Relaxed structures from a DFT study of Sn at the Σ7 (321)[-111] symmetric tilt grain boundary in fcc Ir

They can include metastable forms and reference structures, such as a clean host or a free molecule. Learned potentials proposed many of the starting structures, and made any amorphous part.

A periodic cell (143 Ir and 1 Sn atoms), relaxed in r2SCAN with the first 24 atoms held:
144
Lattice="8.8796 -4.1531 0 2.2199 8.3061 0 0 0 25.2326" pbc="T T T"
Ir 6.044 -2.515 0.535
Ir 3.824 1.638 0.535
Ir 1.605 5.791 0.535
Ir 3.997 -0.877 0.887
Ir 1.778 3.276 0.887
Ir 8.437 3.276 0.887
Ir 1.645 0.376 1.403
Ir 8.305 0.376 1.403
Ir 6.084 4.529 1.403
Ir 8.294 -2.226 1.959
Ir 6.074 1.927 1.959
Ir 3.854 6.08 1.959
Ir 4.964 -2.226 23.273
Ir 2.744 1.927 23.273
Ir 9.404 1.927 23.273
Ir 4.974 0.376 23.83
Ir 2.755 4.529 23.83
Ir 9.414 4.529 23.83
Ir 7.328 -0.877 24.346
Ir 5.107 3.276 24.346
Ir 2.888 7.429 24.346
Ir 0.495 1.638 24.697
Ir 7.154 1.638 24.697
Ir 4.934 5.791 24.697
Ir 6.107 -0.74 2.468
Ir 3.89 3.413 2.468
Ir 10.548 3.413 2.468
Ir 3.877 0.73 2.974
Ir 1.656 4.888 2.972
Ir 8.315 4.885 2.974
Ir 1.66 2.222 3.471
Ir 8.316 2.218 3.472
Ir 6.097 6.371 3.471
Ir 1.671 -0.444 3.995
Ir 8.327 -0.443 3.993
Ir 6.108 3.713 3.991
Ir 8.326 -3.11 4.485
Ir 6.104 1.034 4.5
Ir 3.885 5.192 4.503
Ir 6.114 -1.638 5.043
Ir 3.902 2.516 5.039
Ir 10.553 2.514 5.035
Ir 3.894 -0.161 5.549
Ir 1.671 3.98 5.533
Ir 8.33 3.996 5.544
Ir 1.662 1.329 6.023
Ir 8.32 1.33 6.028
Ir 6.101 5.48 6.035
Ir 8.34 -1.324 6.579
Ir 6.099 2.817 6.563
Ir 3.896 6.981 6.583
Ir 10.547 4.327 7.024
Ir 6.11 0.161 7.064
Ir 3.886 4.314 7.059
Ir 1.664 5.764 7.545
Ir 6.108 -2.519 7.576
Ir 3.891 1.644 7.567
Ir 3.895 -1.039 8.113
Ir 1.673 3.114 8.109
Ir 8.296 3.107 8.104
Ir 1.701 0.46 8.603
Ir 8.329 0.472 8.617
Ir 6.117 4.587 8.613
Ir 8.335 -2.173 9.145
Ir 6.114 1.936 9.139
Ir 3.923 6.065 9.127
Ir 3.896 3.42 9.638
Sn 10.57 3.431 9.623
Ir 6.118 -0.729 9.65
Ir 3.896 0.75 10.138
Ir 8.286 4.927 10.14
Ir 1.663 4.869 10.169
Ir 1.7 2.219 10.663
Ir 8.304 2.191 10.696
Ir 6.117 6.389 10.677
Ir 8.347 -0.399 11.223
Ir 6.137 3.774 11.217
Ir 1.764 -0.34 11.266
Ir 3.798 5.046 11.713
Ir 8.187 -3.304 11.81
Ir 5.983 0.865 11.754
Ir 6.158 -1.641 12.093
Ir 3.95 2.524 12.085
Ir 10.648 2.48 12.129
Ir 9.51 -1.644 13.157
Ir 7.27 2.515 13.167
Ir 5.063 6.661 13.186
Ir 2.679 0.887 13.531
Ir 9.295 0.861 13.507
Ir 7.101 5.026 13.517
Ir 5.018 -0.376 14.033
Ir 2.793 3.784 14.025
Ir 9.449 3.771 14.036
Ir 7.244 -1.927 14.582
Ir 5.018 2.226 14.581
Ir 2.814 6.384 14.606
Ir 0.554 0.742 15.095
Ir 7.206 0.742 15.106
Ir 4.991 4.887 15.104
Ir 2.786 -0.731 15.613
Ir 9.442 -0.729 15.598
Ir 7.224 3.418 15.606
Ir 5.007 -2.219 16.098
Ir 2.782 1.94 16.104
Ir 9.445 1.933 16.098
Ir 4.991 0.443 16.626
Ir 2.771 4.596 16.624
Ir 9.432 4.596 16.624
Ir 7.218 -1.038 17.131
Ir 4.997 3.113 17.132
Ir 2.777 7.27 17.134
Ir 0.549 1.638 17.666
Ir 7.209 1.637 17.669
Ir 4.99 5.789 17.67
Ir 2.77 0.161 18.177
Ir 9.43 0.158 18.174
Ir 7.211 4.311 18.176
Ir 5.003 -1.329 18.659
Ir 2.783 2.825 18.661
Ir 9.444 2.825 18.66
Ir 7.206 -2.825 19.203
Ir 4.986 1.327 19.206
Ir 2.766 5.481 19.205
Ir 0.558 -0.158 19.691
Ir 7.219 -0.16 19.689
Ir 4.999 3.993 19.689
Ir 9.441 -1.638 20.194
Ir 7.221 2.515 20.196
Ir 5 6.669 20.196
Ir 2.773 1.037 20.734
Ir 9.432 1.037 20.731
Ir 7.213 5.191 20.731
Ir 4.997 -0.444 21.239
Ir 2.778 3.71 21.24
Ir 9.437 3.709 21.238
Ir 7.206 -1.935 21.764
Ir 4.986 2.218 21.765
Ir 2.766 6.371 21.764
Ir 0.545 0.734 22.26
Ir 7.207 0.732 22.259
Ir 4.987 4.886 22.26
Ir 2.778 -0.741 22.764
Ir 9.438 -0.741 22.764
Ir 7.218 3.412 22.764

A slab (143 Ir and 1 Sn atoms), relaxed in r2SCAN with the first 24 atoms held:
144
Lattice="8.8796 -4.1531 0 2.2199 8.3061 0 0 0 37.08" pbc="T T F"
Ir 4.966 -2.221 16.586
Ir 2.746 1.932 16.586
Ir 9.406 1.932 16.586
Ir 4.966 0.387 17.135
Ir 2.747 4.539 17.135
Ir 9.406 4.539 17.135
Ir 7.329 -0.869 17.655
Ir 5.109 3.284 17.655
Ir 2.889 7.437 17.655
Ir 0.492 1.646 18.005
Ir 7.152 1.646 18.005
Ir 4.932 5.799 18.005
Ir 6.042 -2.507 19.076
Ir 3.822 1.646 19.076
Ir 1.602 5.799 19.076
Ir 3.999 -0.869 19.426
Ir 1.779 3.284 19.426
Ir 8.438 3.284 19.426
Ir 1.636 0.387 19.946
Ir 8.297 0.386 19.946
Ir 6.076 4.539 19.946
Ir 8.296 -2.221 20.495
Ir 6.076 1.932 20.495
Ir 3.856 6.085 20.495
Ir 9.523 -1.605 6.496
Ir 7.303 2.548 6.496
Ir 5.084 6.701 6.496
Ir 2.786 1.036 6.932
Ir 9.446 1.036 6.933
Ir 7.226 5.189 6.933
Ir 4.987 -0.463 7.404
Ir 2.767 3.69 7.404
Ir 9.426 3.69 7.404
Ir 7.226 -1.944 7.844
Ir 5.006 2.209 7.844
Ir 2.786 6.363 7.843
Ir 0.524 0.702 8.3
Ir 7.184 0.702 8.301
Ir 4.964 4.855 8.3
Ir 2.755 -0.736 8.905
Ir 9.414 -0.736 8.905
Ir 7.194 3.417 8.905
Ir 5 -2.207 9.433
Ir 2.78 1.946 9.433
Ir 9.44 1.946 9.433
Ir 5.007 0.461 9.932
Ir 2.787 4.614 9.932
Ir 9.446 4.614 9.932
Ir 7.224 -1.017 10.424
Ir 5.004 3.137 10.424
Ir 2.784 7.29 10.424
Ir 0.544 1.647 10.956
Ir 7.203 1.647 10.955
Ir 4.984 5.8 10.955
Ir 2.764 0.162 11.445
Ir 9.424 0.162 11.445
Ir 7.204 4.315 11.446
Ir 4.994 -1.328 11.951
Ir 2.774 2.825 11.951
Ir 9.434 2.825 11.951
Ir 7.203 -2.829 12.493
Ir 4.983 1.324 12.493
Ir 2.763 5.478 12.493
Ir 0.558 -0.159 12.984
Ir 7.218 -0.159 12.984
Ir 4.998 3.995 12.984
Ir 9.438 -1.636 13.499
Ir 7.218 2.517 13.499
Ir 4.998 6.67 13.499
Ir 2.776 1.043 14.031
Ir 9.435 1.043 14.031
Ir 7.215 5.196 14.031
Ir 4.997 -0.442 14.542
Ir 2.777 3.711 14.542
Ir 9.437 3.711 14.542
Ir 7.204 -1.934 15.061
Ir 4.984 2.219 15.061
Ir 2.764 6.372 15.061
Ir 0.546 0.732 15.56
Ir 7.206 0.732 15.559
Ir 4.986 4.885 15.559
Ir 2.776 -0.743 16.059
Ir 9.436 -0.743 16.059
Ir 7.216 3.411 16.059
Ir 6.106 -0.742 21.023
Ir 3.886 3.412 21.021
Ir 10.546 3.411 21.02
Ir 3.876 0.733 21.522
Ir 1.657 4.887 21.521
Ir 8.317 4.887 21.519
Ir 1.655 2.219 22.017
Ir 8.314 2.221 22.02
Ir 6.093 6.374 22.019
Ir 1.669 -0.438 22.541
Ir 8.328 -0.439 22.536
Ir 6.107 3.712 22.536
Ir 6.107 1.044 23.048
Ir 8.323 -3.113 23.056
Ir 3.884 5.197 23.051
Ir 6.107 -1.635 23.581
Ir 3.889 2.519 23.578
Ir 10.546 2.515 23.583
Ir 3.886 -0.157 24.097
Ir 1.668 3.997 24.096
Ir 8.322 3.993 24.094
Ir 1.658 1.332 24.6
Ir 8.318 1.327 24.589
Ir 6.091 5.478 24.588
Ir 8.324 -1.326 25.131
Ir 6.104 2.83 25.124
Ir 3.885 6.979 25.126
Ir 6.098 0.159 25.626
Ir 3.875 4.317 25.637
Ir 10.533 4.326 25.601
Ir 6.095 -2.511 26.122
Ir 3.884 1.651 26.123
Ir 1.658 5.808 26.133
Ir 3.895 -1.021 26.656
Ir 1.672 3.119 26.653
Ir 8.338 3.139 26.667
Ir 8.345 0.469 27.14
Ir 1.669 0.454 27.154
Ir 6.125 4.614 27.156
Ir 6.096 1.94 27.634
Ir 8.332 -2.225 27.654
Ir 3.876 6.107 27.661
Ir 6.096 -0.734 28.161
Ir 3.858 3.419 28.178
Ir 10.528 3.415 28.196
Ir 1.656 4.877 28.735
Ir 3.874 0.717 28.751
Ir 8.308 4.856 28.777
Ir 8.308 2.194 29.219
Ir 1.681 2.199 29.251
Ir 6.117 6.375 29.259
Ir 1.693 -0.47 29.666
Ir 8.325 -0.441 29.664
Ir 6.103 3.684 29.68
Ir 8.347 -3.047 30.147
Ir 6.101 1.027 30.148
Ir 3.953 5.168 30.137
Ir 6.19 -1.584 30.58
Ir 3.971 2.538 30.589
Sn 10.568 2.527 30.912

A slab (144 Ir and 1 Sn atoms), relaxed in r2SCAN with the first 24 atoms held:
145
Lattice="8.8796 -4.1531 0 2.2199 8.3061 0 0 0 37.08" pbc="T T F"
Ir 4.966 -2.221 16.586
Ir 2.746 1.932 16.586
Ir 9.406 1.932 16.586
Ir 4.966 0.387 17.135
Ir 2.747 4.539 17.135
Ir 9.406 4.539 17.135
Ir 7.329 -0.869 17.655
Ir 5.109 3.284 17.655
Ir 2.889 7.437 17.655
Ir 0.492 1.646 18.005
Ir 7.152 1.646 18.005
Ir 4.932 5.799 18.005
Ir 6.042 -2.507 19.076
Ir 3.822 1.646 19.076
Ir 1.602 5.799 19.076
Ir 3.999 -0.869 19.426
Ir 1.779 3.284 19.426
Ir 8.438 3.284 19.426
Ir 1.636 0.387 19.946
Ir 8.297 0.386 19.946
Ir 6.076 4.539 19.946
Ir 8.296 -2.221 20.495
Ir 6.076 1.932 20.495
Ir 3.856 6.085 20.495
Sn 2.887 5.483 5.324
Ir 9.513 -1.639 6.484
Ir 7.291 2.56 6.492
Ir 5.05 6.697 6.458
Ir 2.798 1.035 6.938
Ir 9.452 1.054 6.876
Ir 7.224 5.204 6.935
Ir 4.995 -0.463 7.399
Ir 2.779 3.659 7.37
Ir 9.407 3.72 7.399
Ir 7.227 -1.931 7.835
Ir 5.009 2.204 7.84
Ir 2.788 6.389 7.885
Ir 0.53 0.723 8.324
Ir 7.202 0.713 8.316
Ir 4.981 4.852 8.316
Ir 2.757 -0.741 8.893
Ir 9.422 -0.723 8.894
Ir 7.196 3.416 8.906
Ir 5 -2.201 9.431
Ir 9.448 1.943 9.411
Ir 2.784 1.926 9.451
Ir 5.008 0.458 9.933
Ir 2.786 4.606 9.924
Ir 9.451 4.618 9.931
Ir 7.227 -1.016 10.422
Ir 5.002 3.132 10.42
Ir 2.785 7.295 10.448
Ir 0.545 1.647 10.962
Ir 7.206 1.649 10.957
Ir 4.983 5.795 10.951
Ir 9.428 0.165 11.437
Ir 7.206 4.316 11.447
Ir 2.769 0.156 11.46
Ir 4.999 -1.328 11.951
Ir 2.777 2.823 11.955
Ir 9.435 2.828 11.95
Ir 7.204 -2.827 12.494
Ir 4.985 1.325 12.497
Ir 2.766 5.476 12.497
Ir 0.559 -0.154 12.991
Ir 7.221 -0.156 12.982
Ir 5 3.994 12.985
Ir 9.439 -1.632 13.5
Ir 7.22 2.519 13.501
Ir 5.001 6.671 13.493
Ir 2.779 1.041 14.035
Ir 9.436 1.043 14.025
Ir 7.215 5.197 14.032
Ir 5 -0.442 14.544
Ir 2.778 3.712 14.544
Ir 9.435 3.712 14.543
Ir 7.205 -1.931 15.063
Ir 4.985 2.221 15.063
Ir 2.764 6.372 15.061
Ir 0.545 0.732 15.56
Ir 7.208 0.733 15.559
Ir 4.987 4.886 15.561
Ir 2.778 -0.742 16.06
Ir 9.437 -0.74 16.06
Ir 7.216 3.412 16.06
Ir 6.107 -0.742 21.021
Ir 3.887 3.411 21.021
Ir 10.546 3.411 21.021
Ir 3.877 0.732 21.521
Ir 1.657 4.885 21.521
Ir 8.317 4.885 21.522
Ir 1.655 2.22 22.019
Ir 8.315 2.219 22.019
Ir 6.095 6.373 22.019
Ir 1.668 -0.442 22.538
Ir 8.328 -0.442 22.538
Ir 6.108 3.711 22.538
Ir 8.327 -3.11 23.049
Ir 6.107 1.043 23.049
Ir 3.887 5.196 23.049
Ir 6.11 -1.636 23.581
Ir 3.89 2.517 23.581
Ir 10.55 2.517 23.581
Ir 3.89 -0.158 24.097
Ir 1.67 3.995 24.097
Ir 8.33 3.995 24.096
Ir 1.655 1.325 24.587
Ir 8.315 1.325 24.587
Ir 6.095 5.478 24.587
Ir 8.326 -1.328 25.129
Ir 6.106 2.825 25.129
Ir 3.886 6.978 25.129
Ir 6.097 0.162 25.634
Ir 3.877 4.315 25.634
Ir 10.536 4.315 25.635
Ir 6.096 -2.506 26.125
Ir 3.876 1.647 26.125
Ir 1.657 5.8 26.125
Ir 3.897 -1.016 26.656
Ir 1.677 3.137 26.656
Ir 8.336 3.137 26.656
Ir 1.68 0.461 27.148
Ir 8.339 0.461 27.148
Ir 6.12 4.614 27.148
Ir 8.333 -2.207 27.647
Ir 6.113 1.946 27.647
Ir 3.894 6.099 27.647
Ir 6.088 -0.736 28.175
Ir 3.868 3.417 28.175
Ir 10.527 3.417 28.175
Ir 3.857 0.702 28.779
Ir 1.637 4.855 28.779
Ir 8.297 4.855 28.779
Ir 1.68 2.21 29.237
Ir 8.339 2.21 29.237
Ir 6.12 6.363 29.237
Ir 1.66 -0.463 29.676
Ir 8.32 -0.463 29.676
Ir 6.1 3.69 29.676
Ir 8.339 -3.117 30.147
Ir 6.119 1.036 30.147
Ir 3.899 5.189 30.147
Ir 6.196 -1.605 30.584
Ir 3.976 2.548 30.584
Ir 10.636 2.548 30.584

A slab (143 Ir and 1 Sn atoms), relaxed in r2SCAN with the first 24 atoms held:
144
Lattice="8.8796 -4.1531 0 2.2199 8.3061 0 0 0 37.08" pbc="T T F"
Ir 4.966 -2.221 16.586
Ir 2.746 1.932 16.586
Ir 9.406 1.932 16.586
Ir 4.966 0.387 17.135
Ir 2.747 4.539 17.135
Ir 9.406 4.539 17.135
Ir 7.329 -0.869 17.655
Ir 5.109 3.284 17.655
Ir 2.889 7.437 17.655
Ir 0.492 1.646 18.005
Ir 7.152 1.646 18.005
Ir 4.932 5.799 18.005
Ir 6.042 -2.507 19.076
Ir 3.822 1.646 19.076
Ir 1.602 5.799 19.076
Ir 3.999 -0.869 19.426
Ir 1.779 3.284 19.426
Ir 8.438 3.284 19.426
Ir 1.636 0.387 19.946
Ir 8.297 0.386 19.946
Ir 6.076 4.539 19.946
Ir 8.296 -2.221 20.495
Ir 6.076 1.932 20.495
Ir 3.856 6.085 20.495
Ir 9.525 -1.605 6.495
Ir 7.305 2.548 6.495
Ir 5.086 6.701 6.495
Ir 2.789 1.036 6.932
Ir 9.449 1.036 6.932
Ir 7.229 5.189 6.932
Ir 4.989 -0.463 7.404
Ir 2.769 3.69 7.403
Ir 9.429 3.69 7.403
Ir 7.229 -1.944 7.843
Ir 5.009 2.21 7.843
Ir 2.789 6.363 7.843
Ir 0.527 0.702 8.301
Ir 7.186 0.702 8.301
Ir 4.966 4.855 8.301
Ir 2.757 -0.736 8.905
Ir 9.417 -0.736 8.905
Ir 7.197 3.417 8.905
Ir 5.003 -2.207 9.433
Ir 2.783 1.946 9.433
Ir 9.443 1.946 9.433
Ir 5.009 0.461 9.932
Ir 2.789 4.614 9.932
Ir 9.449 4.614 9.932
Ir 7.226 -1.016 10.424
Ir 5.006 3.137 10.424
Ir 2.786 7.29 10.424
Ir 0.546 1.647 10.956
Ir 7.206 1.647 10.955
Ir 4.986 5.8 10.956
Ir 2.766 0.162 11.446
Ir 9.426 0.162 11.446
Ir 7.206 4.315 11.446
Ir 4.996 -1.328 11.951
Ir 2.776 2.825 11.951
Ir 9.436 2.825 11.951
Ir 7.205 -2.829 12.493
Ir 4.985 1.324 12.493
Ir 2.765 5.478 12.493
Ir 0.56 -0.159 12.984
Ir 7.219 -0.158 12.984
Ir 5 3.995 12.984
Ir 9.44 -1.636 13.499
Ir 7.22 2.517 13.499
Ir 5 6.67 13.499
Ir 2.777 1.043 14.031
Ir 9.437 1.043 14.031
Ir 7.217 5.196 14.031
Ir 4.998 -0.442 14.542
Ir 2.779 3.711 14.542
Ir 9.438 3.711 14.542
Ir 7.205 -1.934 15.062
Ir 4.985 2.22 15.061
Ir 2.765 6.372 15.062
Ir 0.547 0.732 15.559
Ir 7.207 0.732 15.559
Ir 4.987 4.885 15.559
Ir 2.777 -0.742 16.059
Ir 9.437 -0.742 16.059
Ir 7.217 3.411 16.059
Ir 6.108 -0.74 21.021
Ir 3.887 3.412 21.02
Ir 10.546 3.414 21.019
Ir 3.873 0.734 21.522
Ir 1.656 4.886 21.521
Ir 8.315 4.886 21.519
Ir 1.654 2.221 22.019
Ir 8.314 2.221 22.018
Ir 6.094 6.376 22.019
Ir 1.664 -0.446 22.546
Ir 8.329 -0.44 22.537
Ir 6.106 3.714 22.539
Ir 8.321 -3.109 23.048
Ir 6.104 1.044 23.048
Ir 3.884 5.197 23.051
Ir 6.107 -1.634 23.579
Ir 3.89 2.521 23.583
Ir 10.545 2.516 23.579
Ir 3.891 -0.15 24.107
Ir 1.673 3.998 24.099
Ir 8.329 3.997 24.096
Ir 1.653 1.329 24.584
Ir 8.313 1.328 24.581
Ir 6.093 5.48 24.587
Ir 8.329 -1.328 25.12
Ir 6.101 2.828 25.126
Ir 3.886 6.983 25.122
Ir 6.104 0.163 25.636
Ir 3.881 4.317 25.642
Ir 10.536 4.314 25.631
Ir 6.096 -2.509 26.121
Ir 3.869 1.636 26.122
Ir 1.659 5.804 26.125
Ir 3.889 -1.029 26.656
Ir 1.685 3.149 26.657
Ir 8.335 3.135 26.653
Ir 1.681 0.462 27.141
Ir 8.316 0.46 27.138
Ir 6.11 4.616 27.165
Ir 8.339 -2.198 27.632
Ir 6.101 1.94 27.636
Ir 3.894 6.081 27.697
Ir 6.091 -0.74 28.17
Ir 3.868 3.424 28.19
Ir 10.545 3.41 28.177
Ir 1.625 4.887 28.727
Ir 3.849 0.689 28.787
Ir 8.306 4.867 28.774
Ir 1.689 2.237 29.232
Ir 8.326 2.213 29.237
Ir 6.13 6.348 29.222
Ir 8.328 -0.47 29.676
Ir 1.623 -0.383 29.678
Ir 6.157 3.652 29.66
Ir 8.338 -3.086 30.137
Ir 6.141 1.02 30.136
Ir 6.184 -1.6 30.596
Ir 4.019 2.513 30.594
Ir 10.525 2.625 30.616
Sn 3.876 5.245 30.621
